Computed values

Compound; Space group; Case; Method; Remark; Result
Hf0.5Zr0.5O2 with the monoclinic P21/c structure, Tb acceptors on 12.5% of the cation sublattice, O-site vacancies (3.12%) providing charge compensation; -; σ = 0, single SQS configuration, Hf14Zr14Tb4O62; HSE06 hybrid DFT; "not checked against measurements; 4f levels left out"; calculated bandgap (counting any defect levels) 5.24 eV
otherwise H-covered Si(001) with a (2×1) reconstruction; -; reaction GeCl4(g) → GeCl3* + Cl* (dissociative adsorption) at the two atoms of one dimer (bare Si and bare Si), cell cross-section 2.36 nm² parallel to the surface; transition-state theory on HSE06-D3(BJ)//r²SCAN+rVV10; r2SCAN+rVV10 missed its lab check on barriers; "log10 of the rate constant in s⁻¹ from the adsorbed state at 800 °C 11.4; log10 of the rate constant in s⁻¹ from the adsorbed state at 1000 °C 11.5"
the gas-phase ion-pair formation e⁻ + Cu(CO)2 → Cu(CO)⁻ (as loosely held pieces) + CO⁺ + e⁻; -; -; B2GP-PLYP-D3(BJ)//ωB97X-D3(BJ); "not checked against measurements; a ground state's spin is unsure"; Eth (thermochemical, 0 K) 14.59 eV
reaction Ru(dmbd)* → Ru* + dmbd* on Ru(10-11); -; dmbd: 2,3-dimethylbutadiene; harmonic transition-state theory on RPBE//rev-vdW-DF2; an earlier saddle may be higher; "log10(kf/s⁻¹) at 200 °C 6.0; log10(kf/s⁻¹) at 300 °C 7.1; log10(kf/s⁻¹) at 400 °C 7.8; log10 of the reverse rate constant in s⁻¹ at 300 °C, per site at unit coverages 6.2"
Al replacing Ru at an asymmetric grain boundary of CsCl-type RuAl (Σ = 75, boundary planes (3 -4 0) and (2 -11 10), misorientation angle 52.2°); -; lowest-energy configuration found, 3.0 antisites/nm²; r2SCAN meta-GGA; not checked against measurements; average segregation energy per antisite atom relative to a substitutional site in bulk RuAl (negative if bound) -1.06 eV
the transition state of the gas-phase oxidative addition CoCp(CO) + CH4 → CoH(CH3)Cp(CO); -; singlet path; ωB97X-D3(BJ); -; "absolute value of the imaginary frequency 815 cm⁻¹; q_Hirshfeld (first reactant fragment) 0.03 e"
CuAu-ordered Ga0.5Al0.5As; P-4m2, no. 115; Pt substituting for Al, chemically ordered alloy; HSE06 hybrid DFT; "spin-orbit coupling matters here, and is left out; less sure for a partly filled d or f shell"; "donor level (+1/0) above Ev 0.38 eV; donor level (+1/0) below Ec 1.47 eV; acceptor level (0/−1) above Ev 0.83 eV; acceptor level (0/−1) below Ec 1.02 eV; double acceptor level (−1/−2) above Ev 1.53 eV; double acceptor level (−1/−2) below Ec 0.31 eV"
amorphous Ta2O5 with 4.7 OH/nm²; -; reaction O-H* + Ru(dmbd)(CO)3 → O-Ru(CO)3(dmbd·H)* (Ru(dmbd)(CO)3 = tricarbonyl(2,3-dimethylbutadiene)ruthenium), cell footprint 1.27 nm², gas pressure set to 10 Pa; transition-state theory on rev-vdW-DF2//r²SCAN+rVV10; "this method missed its lab check on sticking probabilities; a lower path may exist; one patch of a glass that a learned potential made; the slab has a lower form"; "Arrhenius activation energy of the reaction from the adsorbed state at 250 °C 0.80 eV; log10 k_fwd (k_fwd in s⁻¹, adsorbed reactant) at 250 °C 4.2; log kb (base 10, backward reaction, s⁻¹) at 250 °C 5.1; base-10 logarithm of the per-site forward rate in s⁻¹ at 250 °C, assuming no reverse reaction -1.7"
Rh(MeCp)(chd) adsorbed on Rh(211); -; chd: 1,3-cyclohexadiene; optB88-vdW//rev-vdW-DF2; the same calculation in rev-vdW-DF2 missed its lab check on binding energies; "harmonic-oscillator adsorption free energy at 10 Pa, 200 °C -1.68 eV; harmonic-oscillator adsorption free energy at 10 Pa, 300 °C -1.38 eV; harmonic-oscillator adsorption free energy at 10 Pa, 400 °C -1.08 eV"
gas-phase dissociative electron attachment e⁻ + SiH3(CH2SiMe3) → SiH2(CH2SiMe3) + H⁻; -; -; r²SCAN-D4//ωB97X-D3(BJ); not checked against measurements; Eth (thermochemical, 0 K) 3.02 eV
O vacancy near the interface of Al2O3 on cation-terminated In0.5Ga0.5As(001); -; 0.0 Å into the amorphous Al2O3 from interface 2, the lower cation-terminated (001) face of In0.5Ga0.5As against Al2O3, at a site bonded to 1 Al + 1 Ga + 1 In, Fermi level at the VBM of In0.5Ga0.5As, against O2 molecules; HISS; "one site in one model; a lower structure may be missing; not checked against measurements"; formation energy (q = +2) 1.03 eV
the reaction CH3CH(CH3)NHCCH* → CH3CH(CH3)NCCH* + H* on Co/Si-terminated CoSi(100); -; -; RPBE//rev-vdW-DF2; -; "transition-state energy relative to the adsorbed reactant 1.06 eV; TS energy vs. gas-phase reactant -0.83 eV"
an O vacancy in amorphous In-Ga-Zn oxide (In:Ga:Zn = 3:1:1); -; -; HSE06 (relaxed in HSE06); "a learned potential made the glass; not checked against measurements; the RPA puts such levels lower in energy; leaves out sites that trap nothing; some of its traps are shallow in r2SCAN, and may ionise in a larger cell"; "spread (1σ) of the +2/0 defect transition level over sites 0.33 eV; site-to-site variation (standard deviation) of the +2/0 level, after any energetically favorable hop at each charge 0.29 eV; std. dev. over sites of the (+2/0) charge-state transition level, both charges at a fixed site 0.34 eV"
HfSiO4; I41/amd; F on O's site, charge +1, Cs symmetry, local vibrational mode: the only one, mainly a stretch of Si-F, in a phonon gap; r2SCAN meta-GGA; "its lab check passed, but had no case like this; may lie within the host's longitudinal optical band"; harmonic wavenumber 702 cm⁻¹
amorphous In-Ga oxide (In:Ga = 3:1); -; "O atom (bonded to 1 In and 2 Ga; 3.86 Å from the defect) at an O vacancy (charge +2; the missing O was bonded to 3 In and 1 Ga; nearest metals In at 2.2 Å, Ga at 2.3 Å, In at 2.3 Å, In at 2.8 Å and Ga at 3.1 Å)"; HSE06 on r²SCAN geometries; "such values missed their lab check; a learned potential made the glass"; ¹⁷O quadrupole coupling C_Q (eQV_zz/h) 5.81 MHz
the gas-phase reaction SiMe3(NHSiMe3) + H2O → SiMe2(NHSiMe3)(OH) + CH4; -; -; transition-state theory on ωB97M-V//PBE0-D3(BJ); "not checked against measurements; the barrier from the reactants' complex may be much higher"; "log10 of the effective first-order rate constant in s⁻¹ for 100 Pa of coreactant at 200 °C -18.7; log10 of the effective first-order rate constant in s⁻¹ for 100 Pa of coreactant at 300 °C -15.2; log10 of the effective first-order rate constant in s⁻¹ for 100 Pa of coreactant at 400 °C -12.7"